Simulation summary

Within transition-state theory on optB88-vdW//r2SCAN+rVV10 (no better than guessing on published processes), the initial uptake of Si3H8 with no inhibitor on fully H-terminated Si₀.₅Ge₀.₅(100)-(2×1), every dimer atom bearing one H, relative to amorphous SiO₂ carrying 4.1 OH per nm² (p_precursor = 10 Pa) (remark: r2SCAN+rVV10 missed its lab check on sticking probabilities; first steps on ideal surfaces, not a film's selectivity; one patch of a glass that a learned potential made; the slab has a lower form; this approach missed its lab check on selectivity) is found to have a log10 of the uptake rate on H-terminated SiGe over that on SiO2 (400 °C) of -2.5, a log10 of the uptake rate on H-terminated SiGe over that on SiO2 (500 °C) of -2.0 and a log10 of the uptake rate on H-terminated SiGe over that on SiO2 (600 °C) of -1.7.